Calculated properties

At the r2SCAN level, monoclinic IrZnCa₂O₆ [P2₁/c, No. 14] shows a largest local moment of 1.13 μB, a magnetic polarization J of 0.00 T and a FM stabilisation energy against the most favourable competing order of -31 meV per magnetic atom.